Task: estimate the PBEsol+DMFT result for Ag3CuRu2 [Amm2].
Answer: highest long-lived on-site d-electron moment in the paramagnetic (PM) phase 0.882 μB, largest instantaneous d-electron local moment 1.744 μB and mass enhancement factor 1.817

Task: estimate the HSE06+D3(BJ) result for C4H12F4O2Se2Sn2 [P-1].
Answer: calculated band-gap energy 4.74 eV

Q: What does DFT (PBEsol) give for V3GeSi5 [I4mm]?
A: The mean atomic volume is 12.8 Å³ per atom.

Q: What does PBEsol+DMFT give for Zr4Ti2BSb2 [Amm2] (-1% biaxial strain in the (100) plane)?
A: The calculated band-gap energy is 0.00 eV.

Q: What does SevenNet-0 (machine-learned potential) give for NaPtTl2F6 [I4/mmm] (remark: doubtful; without LO-TO splitting)?
A: The top zone-centre optical mode is 444 1/cm.

Task: estimate the PET-OMat-S (machine-learned potential) result for Nb4Mn3Fe [Pmmm] (+0.8% biaxial strain in the (010) plane).
Answer: mean atomic volume 14.6 Å³ per atom

Q: What does BEEF-vdW give for Fe6IrPtAl8 [I4/mmm] (remark: doubtful: it includes the strain energy of another functional's geometry)?
A: The ΔE_f is -0.50 eV/atom.

Measurements on PbWO4 (I41/a) find a bulk modulus of 64 GPa (scheelite type, high-pressure unit-cell compression).
Task: estimate the DFT (PBEsol) result for stolzite (lead tungsten oxide).
Answer: bulk modulus B_0 75 GPa

Task: estimate the PBEsol+SOC result for Co2Cu3 [R-3m].
Answer: net magnetic moment μ 0.63 μB/atom

Task: estimate the DFT (PBEsol) result for ordered Zr2FePtSb0.5As1.5 [C2] (-4.5% biaxial strain in the (100) plane).
Answer: mean atomic volume 17.4 Å³ per atom

Q: What does hybrid DFT (HSE06) give for FePd4Ni4 [C2/m] (-2% biaxial strain in the (100) plane)?
A: The D(E) averaged from about 0.2 eV below to about 0.2 eV above E_F is 0.313 states/eV per atom, the spin polarization around the Fermi energy is -50.94 % and the maximum site-projected spin moment is 3.668 μB.

Task: estimate the rSCAN result for Au2InBi2 [P63/mmc] (remark: doubtful: it includes the strain energy of another functional's geometry).
Answer: ΔE_f -0.03 eV/atom